Simulation summary

At the HSE06 hybrid DFT level, a neutral S-on-Hg antisite (SHg) (site 2 of 2) in Cd3Hg2S5 (space group R3m) (30-atom cell) shows a computed largest eigenvalue gap in the neighborhood of the Fermi level of 1.351 eV and a computed gap between the highest occupied and lowest unoccupied levels of 1.351 eV.
According to PBE+D3(BJ), W2S3Se (space group Cm) has a mean spacing of neighbouring layers of 6.136 Å.
At the HSE06@PBE level, the (110) surface of Sr2SeS (space group P4/mmm) (12.4 Å film) shows a computed electronic band gap of 3.43 eV.
According to DFT-LDA, a (100)-oriented SnSi2CGe2 surface (space group Imm2) (5.4 Å film) has a work function φ of 4.86 eV.
According to DFT (PBEsol), a (100)-oriented Ga2AlAs2Sb surface (space group I-4m2) (8.4 Å film) has an electron affinity of 4.06 eV.
According to DFT (PBE), a (110)-oriented WAl4 surface (space group I4/m) (13.9 Å film) has an average nearest-neighbour interatomic distance of 2.675 Å, a vertical distance between the film's topmost and bottommost nuclei of 12.83 Å and a minimum nearest-neighbour distance of 2.639 Å.
According to PET-OMat-S (machine-learned potential), Mg3ZnS4 (space group P-43m) has a V/N of 22.4 Å^3/atom.
According to PBE+D3(BJ), a 2D sheet of VTeSe (space group P3m1) (1 layer) has a highest spin magnetic moment among all atomic sites of 0.840 μ_B.
At the DFT-LDA level, KTiSn2O6 (space group Amm2) shows a density of states N(E) averaged over approximately EF ± 0.4 eV of 0.179 states/eV per atom.
At the PBE+D3(BJ) level, a neutral Se interstitial in gamma-GaSe (space group R3m) (28-atom cell, Se-rich) shows a ΔEf of 0.94 eV.
According to r2SCAN meta-GGA, a neutral vacancy on the C sublattice (VC) in Ti3AlC (space group Pm-3m) (40-atom cell) has a mean outward displacement of first-shell atoms from the defect site of -0.056 Å and a largest displacement magnitude among host-lattice atoms of 0.056 Å.
According to DFT (PBEsol), a neutral Sc-on-Sn antisite (ScSn) (next to 6 Ag and 3 Sc) in ScAgSn (space group P31m) (27-atom cell, from the pure elements) has a ΔEf of 2.13 eV.